Simulation summary

compound & space group & method & calculated band gap with spin-orbit coupling [eV] \\
\hline
orthorhombic PtGeTe & Pmn2_1 & r²SCAN & 0.00 \\
CaAu4In5 & C2/m & r²SCAN & 0.00 \\
rhombohedral SnY2Te & R-3m & HSE & 0.00 \\
hexagonal Ni2BiSe2 & P6_3/mmc & HSE & 0.00 \\
tetragonal ZnIr9Ti2 & P4/mmm & r²SCAN & 0.00 \\
orthorhombic TaHf3N2 & Cmcm & HSE & 0.00 \\
hexagonal Sc4SnC2Bi & P-6m2 & r²SCAN & 0.00 \\
monoclinic Ba6AsS2I3 & C2/m & HSE & 0.00 \\
monoclinic BiPt4P & C2/m & HSE & 0.00 \\
tetragonal SnAl3Au4La2 & P-4m2 & r²SCAN & 0.00 \\
rhombohedral ordered Hf0.75Ti0.25Te2 & R-3m & HSE & 0.00 \\
tetragonal SnIr4Y5 & P4/mmm & r²SCAN & 0.00 \\
VWAl & P3m1 & r²SCAN & 0.00 \\
orthorhombic PtMg4La & Pmma & r²SCAN & 0.00 \\
monoclinic Sn2SrBa2As4 & C2/m & HSE & 0.00 \\
orthorhombic Ga2InAuSr & Imm2 & r²SCAN & 0.00 \\